At the r²SCAN+rVV10 level, the reaction Si-O + CH3OH → Si-OCH3 + H-O of one molecule with one Si-O bond in P-doped silica glass (PSG, atomic P/Si = 1/8, Si32P4O74 supercell) (single typical site: bond length 1.61 Å, Si under attack with 4 O neighbors, departing O with 2 Si neighbors and a bond angle of 162°) (remark: this method missed its lab check on reaction energies; the glass is a bond-switching model) shows an energy change on reaction, starting from the free gas and the gas-free glass (negative when favoured) of 0.56 eV.